Computed values

Crystal & Space group & Theory & Result \\
\hline
NaV2O4 & Pnma, #62 & r2SCAN+U & mass density 4.42 g cm⁻³; formation energy ΔE_cp relative to the most competing phases -4 meV/atom \\
Li3DyS3 & P-31m, #162 & r2SCAN & mass density 3.48 g cm⁻³; formation energy ΔE_cp relative to the most competing phases 41 meV/atom \\
Ge3Sb2As2Te3 & P1 & HSE06 & HSE06 band gap 0.21 eV \\
PbFCl-type DyOCl & - & r2SCAN & V/N 16.8 Å3/atom \\